Calculated properties

[HSEsol] BaCuBSe3 (P21): mean atomic volume = 25 Å³ per atom